Compound	System	Method	Bader charge of the Mg atom [e]	Total Bader charge of the ligands [e]	Outward displacement of the Mg atom [Å]	Length of the Mg atom's shortest bond to the surface [Å]	Number of the Mg atom's remaining bonds to the surface
MgCl₂(101̄4) surface	top Mg atom (originally bonded to 5 Cl) carrying 2 dmae (the surface has 2 Cl fewer; dmae = 2-dimethylaminoethoxide), 1.56 nm² surface cell	r2SCAN+rVV10	1.74	-1.77	-0.18	2.38	3